Calculated properties

HSE06 run on SrAuF6 (space group P-1, No. 2) finished: magnitude of the largest Au magnetic moment within atomic spheres = 0.41 μ_B, magnitude of the largest F magnetic moment within atomic spheres = 0.21 μ_B
r²SCAN run on WMnRh6 (space group P4/mmm) finished: absorption cross section per unit volume of a small sphere in water from 400 to 700 nm = 6.8 μm²/μm³, absorption cross section per unit volume of a small sphere in water from 700 to 1350 nm = 2.8 μm²/μm³